Computed values

1. a free-standing (101) film of 6 cation layers cut from tetragonal (P42/nmc) HfO2, indexed on a 3.6 × 3.6 × 5.2 Å cell, bare, doped with 2 Al for Hf and 1 O vacancy per 45 Å² cell, dopants in the second cation layer: one-shot HSE06 on r²SCAN+rVV10 orbitals and geometries (remark: the same calculation in r2SCAN+rVV10 missed its lab check; the doped film is only metastable; the doped film is only metastable with the dopants in the middle) ΔE$_{seg}$ vs. mid-slab site (< 0 if segregation is favored) -0.601 eV per Al